DFT results

| Formula | Space group | Case | Method | Result | experimental value |
|---|---|---|---|---|---|
| cubic Rb$_{2}$AgScCl$_{6}$ | Fm-3m, no. 225 | - | r²SCAN+rVV10 | D$_{calc}$ 3.28 g/cc; decomposition energy (negative if stable) 1 meV per atom; cohesive energy per atom 3.81 eV/atom | - |
| monoclinic Mn$_{4}$AsF$_{5}$ | C2, no. 5 | - | r²SCAN+U | D$_{calc}$ 4.52 g/cc; decomposition energy (negative if stable) 45 meV per atom | - |
| tetragonal AcMnSiF | P4/nmm, no. 129 | - | r²SCAN | D$_{calc}$ 6.92 g/cc; decomposition energy (negative if stable) -16 meV per atom; cohesive energy per atom 4.98 eV/atom; DOS at the Fermi level 0.06 per eV per atom | - |
| Cs2AuSn | I-42m | no spin | r²SCAN | D$_{calc}$ 4.62 g/cc; cohesive energy per atom 2.35 eV/atom | - |
| monoclinic ZnBe$_{3}$ReN$_{5}$ | P2$_{1}$, no. 4 | - | r²SCAN+rVV10 | D$_{calc}$ 6.12 g/cc; decomposition energy (negative if stable) 58 meV per atom; cohesive energy per atom 5.18 eV/atom | - |
| triclinic LiOH·4H$_{2}$O | P1, no. 1 | - | r²SCAN+D4 | D$_{calc}$ 1.58 g/cc; decomposition energy (negative if stable) 33 meV per atom | - |
| tetragonal ThCo$_{2}$Si$_{2}$ | I4/mmm, no. 139 | - | r²SCAN | D$_{calc}$ 8.62 g/cc; decomposition energy (negative if stable) -103 meV per atom; cohesive energy per atom 5.69 eV/atom; DOS at the Fermi level 0.52 per eV per atom | - |
| LaOsSi3 | I4mm | - | r²SCAN | D$_{calc}$ 7.48 g/cc; decomposition energy (negative if stable) 3 meV per atom; cohesive energy per atom 5.88 eV/atom; DOS at the Fermi level 0.37 per eV per atom | - |
| Sr2ZnBi2 | Pmmn | - | r²SCAN+rVV10 | D$_{calc}$ 6.58 g/cc; decomposition energy (negative if stable) 9 meV per atom; cohesive energy per atom 2.98 eV/atom; DOS at the Fermi level 0.02 per eV per atom | - |
| Mg2PbAs2 | P-3m1 | - | r²SCAN+rVV10 | D$_{calc}$ 5.55 g/cc; decomposition energy (negative if stable) 10 meV per atom; cohesive energy per atom 3.12 eV/atom | - |
| monoclinic TaW$_{3}$B$_{4}$ | Pm, no. 6 | - | r²SCAN | D$_{calc}$ 15.27 g/cc; decomposition energy (negative if stable) 7 meV per atom; cohesive energy per atom 7.58 eV/atom; DOS at the Fermi level 0.34 per eV per atom | - |
| monoclinic K$_{4}$MnO$_{3}$I$_{2}$ | C2/m, no. 12 | - | r²SCAN+rVV10 | D$_{calc}$ 2.87 g/cc; decomposition energy (negative if stable) 27 meV per atom; cohesive energy per atom 3.71 eV/atom | - |
| TbNiGa | Pnma | - | GGA-PBE | D$_{calc}$ 8.73 g/cc; decomposition energy (negative if stable) -37 meV per atom; DOS at the Fermi level 0.65 per eV per atom | - |
| NaSCN | R3m | - | r²SCAN | D$_{calc}$ 1.72 g/cc; decomposition energy (negative if stable) 113 meV per atom; cohesive energy per atom 4.50 eV/atom | NaSCN (rhombic, Pnma): density = 1.73 g/cm³ (293 K) |
| MnSbO2F | Cc | - | r²SCAN+U | D$_{calc}$ 4.98 g/cc; decomposition energy (negative if stable) 31 meV per atom | - |
| hexagonal Zr$_{2}$B$_{2}$Bi | P-6m2, no. 187 | - | r²SCAN | D$_{calc}$ 8.75 g/cc; decomposition energy (negative if stable) 144 meV per atom; cohesive energy per atom 5.89 eV/atom; DOS at the Fermi level 0.39 per eV per atom | - |